Si(111) with one Cl bonded to every outermost Si atom, etch step Cl(g) → Cl (on the site's own Si), with the surface's Si-Si and Si-Si (the named bond) parted (the first reaction of Cl• near the Si-Si back bond of (*Si)2SiCl2; once the site has reacted with 1 Cl2), 1.15 nm² surface cell; HSE06-D3(BJ)//r2SCAN+rVV10 (remark: this method missed its lab check on barriers; an adsorbed atom starts beneath the surface; another bond may react more easily; includes the strain of a crowded layer; its electronic state is in doubt; semilocal DFT tends to lower or remove radicals' barriers); reverse activation energy: 2.43 eV